Calculated properties

wurtzite AlN (P63mc), Ti on Al's site next to Zn on Al's site, in its lowest form at each charge by HSE06 (remark: not checked against measurements) -> Ω_rel for q = -1 with EF at the valence-band maximum 8.8 Å^3, relaxation volume ΔV_rel of the -1 charge state, Fermi energy at the conduction band edge 1.8 Å^3, sensitivity of the defect formation energy to biaxial tensile strain in the (001) plane, charge state -1, electron chemical potential at the VBM -337 meV/%, minimum ∂E_form/∂ε over orientations, uniaxial tension along [100] with lateral relaxation, charge state -1, Fermi level at Ev -122 meV/%, max ∂E_form/∂ε for [100] uniaxial stress, tension positive, maximum taken over orientations, charge state q = -1, εF = VBM -115 meV/%
W2C (P-31m), Bi migration by the vacancy mechanism, on W's site, paired with a vacancy of W by PBEsol on r²SCAN geometries (remark: not checked against measurements; activation energies built on it missed their lab check) -> migration energy in the (001) plane 4.44 eV, upper limit on the migration energy for diffusion in all three dimensions 4.97 eV, energy of the highest solute–vacancy exchange transition state above the lowest-energy solute–vacancy pair 4.35 eV
amorphous 2:3:1 indium-gallium-zinc oxide, In atom (with a share of the trapped electrons; neighbours O at 2.18, 2.18 and 2.45 Å; nearest metal Zn at 2.77 Å; 3.02 Å from the defect) at interstitial H (charge -1; as a hydroxyl; nearest metals Zn at 2.3 Å, Ga at 2.5 Å, In at 2.7 Å, In at 3.0 Å and Ga at 3.1 Å) by HSE06 on r²SCAN geometries (remark: such values missed their lab check, which had only other elements; a learned potential made the glass; it may ionize in a larger cell; metals trap two of the electrons, and in HSE06 such forms are almost never as stable as charge +1; includes a lasting rearrangement of the glass) -> ¹¹⁵In C_Q 294 MHz, electric-field-gradient (EFG) asymmetry η 0.64
molybdenite (MoS2) (P63/mmc, No. 194), complex formed by a chlorine-on-sulfur substitution and a hydrogen interstitial defect (Cl_S–H_i), 2H polytype, at the measured lattice, charge -1, Cs symmetry, local vibrational mode: the 3rd highest of 4 by RPBE -> harmonic mode frequency ω (72-site supercell, Brillouin zone sampled at one point) 767 1/cm
the reaction TaCp2* → Ta(cyclo[CCHCHCHCH])(Cp)* + H* on N-terminated ε-TaN(10-11) by rev-vdW-DF2 (remark: this method puts whole depositions too far uphill; an adsorbate's ring lies on the surface, and has nearly left its metal) -> ΔrE for separately adsorbed species -1.16 eV
amorphous In-Ga-Zn oxide (In:Ga:Zn = 1:1:2), O atom (bonded to 1 In and 3 Zn; 3.90 Å from the defect) at interstitial H (charge +1; as a hydroxyl; nearest metals Zn at 2.5 Å, Zn at 2.5 Å, In at 2.7 Å, In at 2.7 Å and In at 2.7 Å) by r2SCAN (remark: such values missed their lab check; a learned potential made the glass; includes a lasting rearrangement of the glass) -> C_Q(¹⁷O) -2.63 MHz, electric-field-gradient (EFG) asymmetry η 0.51
bare zinc-blende ZnS(110), surface Zn atom (bonded to 3 S, and to Cl of the adsorbate; 2.2 Å below the adsorbate-free surface's top heavy atom) beside reacted SiCl4 (split into Cl3Si (on S and Zn) and Cl (on Zn)), adsorbate coverage of 0.82 per nm² by r²SCAN+rVV10 (remark: other products may be lower) -> r(Zn-S) 2.29 Å, r(Zn_surf–Cl_ads) 2.39 Å
two-layer MgBr2 slab with parallel orientation and AbC-AbC stacking order, registry given bottom first, anions in caps by rev-vdW-DF2 (remark: not checked against measurements) -> computed energy band gap 4.54 eV
InGaZnO4 (amorphous, low density, 5.53 g/cm³), Zn atom (bonded to 5 O; 2.22 Å from the defect) at an O vacancy with one H 4.3 Å away (charge +1; as H on metal; the missing O was bonded to 3 Ga and 1 Zn; the metals nearest to the vacant site are Ga at 2.1 Å, Zn at 2.2 Å, Ga at 2.4 Å, Ga at 2.5 Å and Ga at 3.1 Å) by HSE06 on r²SCAN geometries (remark: such values missed their lab check; a learned potential made the glass; the structure isn't a minimum in HSE06) -> ⁶⁷Zn C_Q 24.5 MHz
a-In-Zn-O (cation ratio In:Zn = 2:1), In atom (with a share of the trapped electrons; neighbours O at 2.15, 2.17, 2.19 and 2.33 Å; nearest metal In at 2.78 Å; 1.99 Å from the defect) at an O vacancy holding one H (charge -1; as H on metal; the missing O was bonded to 2 In and 1 Zn; nearest metals In at 1.4 Å, In at 2.0 Å, Zn at 3.1 Å, Zn at 3.2 Å and In at 3.7 Å) by LAK ΔSCF on r²SCAN geometries (remark: not checked against measurements; a learned potential made the glass; metals trap two of the electrons, and in HSE06 such forms are almost never as stable as charge +1; includes a lasting rearrangement of the glass; without the cell's charged background, about 0.2 eV higher per unit of positive charge) -> indium 3d core-level binding energy minus its mean value in the film without defects -0.14 eV
SiH3SiH2 coadsorbed with a pre-existing acetylacetonate adlayer (2.6 acac per nm²) on a Co/Si-terminated CoSi(100) slab, 1.56 nm² cell, acac: acetylacetonate by rev-vdW-DF2 -> shortest Si–Co bond length between adsorbate and surface 2.26 Å, shortest silicon-silicon bond from adsorbate to surface 2.73 Å, shortest H–Co bond length between adsorbate and surface 1.54 Å, longest silicon-hydrogen bond length in the adsorbate 1.82 Å, intra-adsorbate Si–Si bond length 2.40 Å
W(110) without adsorbates, one impact of a neutral 5 eV F atom, normally incident, aimed 0.87 Å from a top-layer W atom and 0.84 Å from one 2.1 Å deep, substrate temperature 0 K, depths relative to the highest substrate atom, negative above it by r²SCAN molecular dynamics (remark: one trajectory, not a mean) -> kinetic energy of the substrate at t = 1.1 fs 0.00 eV, kinetic energy of the substrate at t = 8.3 fs 0.01 eV, kinetic energy of the substrate at t = 15 fs 0.03 eV, kinetic energy of the substrate at t = 22.4 fs 0.25 eV, kinetic energy of the substrate at t = 23.7 fs 0.52 eV, kinetic energy of the substrate at t = 32 fs 1.64 eV